Computed values

With DFT-r2SCAN, we obtain for the (11-20) surface of NbZrN2 in P-6m2 (4.6 Å film) (remark: doubtful: it includes the strain energy of another functional's geometry) a surface energy of 2.55 J/m^2.
With DFT (LDA), we obtain for ordered Hf0.5Zr0.25Ti0.25Cl3 in No. 162 an E_form of -1.94 eV atom⁻¹.
Calculations on AgNa2Sb in No. 63 with DFT-PBE yield a shear modulus (VRH average) of 14.28 GPa, a Young's modulus (Voigt–Reuss–Hill average) of 35.87 GPa, a Hill-averaged Poisson ratio of 0.256, an isotropic aggregate V_P of 3.197 km/s, a transverse sound velocity v_t of the polycrystalline aggregate of 1.831 km/s and an elastic Debye temperature θ_D of 202.2 K.
Calculations on an I-for-Te substitution (site 1 of 2) in ordered ZnSe0.4Te0.6 in No. 22 (sublattice concentration 1/9) with PET-MAD-S 1.6 (machine-learned potential) yield a ΔE_sub of 0.46 eV.